intermetallic Pd₃PtCu (P2₁/m, monoclinic) was studied in DFT-r2SCAN, where its ρλ figure of merit along the worst transport axis equals 16.6 ×10⁻¹⁶ Ω m² and its degree of transport spin polarisation equals 28 %. Ni₂AlO₄ (nickel aluminum oxide) (Imma, orthorhombic) was studied in r2SCAN+U, where its ρλ figure of merit along the worst transport axis equals 86.7 ×10⁻¹⁶ Ω m² and its degree of transport spin polarisation equals -100 %. Ca₃Ir₂Si₄ (calcium iridium silicide) (C2/m, monoclinic) was studied in DFT-r2SCAN, where its ρλ figure of merit along the worst transport axis equals 38.4 ×10⁻¹⁶ Ω m². intermetallic Pt₂Ag₅ (C2/m, monoclinic) was studied in DFT-r2SCAN, where its ρλ figure of merit along the worst transport axis equals 16.8 ×10⁻¹⁶ Ω m². Sc3AgS (Pnma) was studied in DFT-r2SCAN, where its ρλ figure of merit along the worst transport axis equals 94.3 ×10⁻¹⁶ Ω m². Within DFT-r2SCAN, LaTi2Ni2 (I4/mmm) is found to have a ρλ figure of merit along the worst transport axis of 13.0 ×10⁻¹⁶ Ω m². Zr2VAlN (P4/mmm) was studied in DFT-r2SCAN, where its ρλ figure of merit along the worst transport axis equals 17.3 ×10⁻¹⁶ Ω m². Within DFT-r2SCAN, intermetallic La₃Pd₄Au₂ (C2/m, monoclinic) is found to have a ρλ figure of merit along the worst transport axis of 32.2 ×10⁻¹⁶ Ω m². Within DFT-r2SCAN, intermetallic CaCoIn₆ (P4/mmm, tetragonal) is found to have a ρλ figure of merit along the worst transport axis of 21.6 ×10⁻¹⁶ Ω m². Rh₂HfGe (rhodium hafnium germanide) (I4/mmm, tetragonal) was studied in DFT-r2SCAN, where its ρλ figure of merit along the worst transport axis equals 74.3 ×10⁻¹⁶ Ω m². Within DFT-r2SCAN, Fe4CoAl (P4/mmm) is found to have a ρλ figure of merit along the worst transport axis of 11.8 ×10⁻¹⁶ Ω m² and a degree of transport spin polarisation of 74 %. Within DFT-r2SCAN, Sc₅P₄Se (I4/m, tetragonal) is found to have a ρλ figure of merit along the worst transport axis of 29.1 ×10⁻¹⁶ Ω m². Pt₃Sb₂ (platinum antimonide) (Ibam, orthorhombic) was studied in DFT-r2SCAN, where its ρλ figure of merit along the worst transport axis equals 27.4 ×10⁻¹⁶ Ω m². Within DFT-r2SCAN, La₆Cu₂C (lanthanum copper carbide) (P2₁/c, monoclinic) is found to have a ρλ figure of merit along the worst transport axis of 41.6 ×10⁻¹⁶ Ω m². Within DFT-r2SCAN, intermetallic Hf₃Ti₂In₄ (C2/m, monoclinic) is found to have a ρλ figure of merit along the worst transport axis of 46.5 ×10⁻¹⁶ Ω m². La2RuAgC (P4/mmm) was studied in DFT-r2SCAN, where its ρλ figure of merit along the worst transport axis equals 20.2 ×10⁻¹⁶ Ω m². Within DFT-r2SCAN, Co2Pt (Immm) is found to have a ρλ figure of merit along the worst transport axis of 7.79 ×10⁻¹⁶ Ω m² and a degree of transport spin polarisation of 39 %. Sr₃CaFe₄O₁₂ (strontium calcium iron oxide) (Amm2, orthorhombic) was studied in r2SCAN+U, where its ρλ figure of merit along the worst transport axis equals 33.2 ×10⁻¹⁶ Ω m² and its degree of transport spin polarisation equals 100 %. Ca₂Rh₄ZnAs₃ (calcium rhodium zinc arsenide) (P4̄m2, tetragonal) was studied in DFT-r2SCAN, where its ρλ figure of merit along the worst transport axis equals 20.0 ×10⁻¹⁶ Ω m². intermetallic Pd₅CuZn₄ (P4/mmm, tetragonal) was studied in DFT-r2SCAN, where its ρλ figure of merit along the worst transport axis equals 18.6 ×10⁻¹⁶ Ω m². intermetallic Ca₂CuIn₈ (P4/mmm, tetragonal) was studied in DFT-r2SCAN, where its ρλ figure of merit along the worst transport axis equals 16.4 ×10⁻¹⁶ Ω m². Within r2SCAN+rVV10, AuInTe (gold indium telluride) (P3m1, trigonal) is found to have a ρλ figure of merit along the worst transport axis of 15.6 ×10⁻¹⁶ Ω m². Within DFT-r2SCAN, intermetallic La₂ZnGa₇ (P4̄m2, tetragonal) is found to have a ρλ figure of merit along the worst transport axis of 36.6 ×10⁻¹⁶ Ω m². intermetallic TiNbNi₂ (P4/mmm, tetragonal) was studied in DFT-r2SCAN, where its ρλ figure of merit along the worst transport axis equals 20.9 ×10⁻¹⁶ Ω m². Within DFT-r2SCAN, CaNi₂P₄ (calcium nickel phosphide) (I4/mmm, tetragonal) is found to have a ρλ figure of merit along the worst transport axis of 35.0 ×10⁻¹⁶ Ω m². Sc6RhAl5 (Cmmm) was studied in DFT-r2SCAN, where its ρλ figure of merit along the worst transport axis equals 42.2 ×10⁻¹⁶ Ω m². intermetallic YCoGa₂ (Pnma, orthorhombic) was studied in DFT-r2SCAN, where its ρλ figure of merit along the worst transport axis equals 53.1 ×10⁻¹⁶ Ω m². intermetallic Mn₂Rh (Pnma, orthorhombic) was studied in DFT-r2SCAN, where its ρλ figure of merit along the worst transport axis equals 30.1 ×10⁻¹⁶ Ω m². Within DFT-r2SCAN, intermetallic Ca₃Au₂Al₉ (Immm, orthorhombic) is found to have a ρλ figure of merit along the worst transport axis of 25.8 ×10⁻¹⁶ Ω m². La₂PdPt₄As₃ (lanthanum palladium platinum arsenide) (P4̄m2, tetragonal) was studied in DFT-r2SCAN, where its ρλ figure of merit along the worst transport axis equals 57.8 ×10⁻¹⁶ Ω m². Within DFT-r2SCAN, intermetallic TiRuIr₂ (P4/mmm, tetragonal) is found to have a ρλ figure of merit along the worst transport axis of 6.27 ×10⁻¹⁶ Ω m². neptunium diboride (P6/mmm, hexagonal) was studied in DFT-r2SCAN, where its ρλ figure of merit along the worst transport axis equals 12.2 ×10⁻¹⁶ Ω m² and its degree of transport spin polarisation equals -14 %.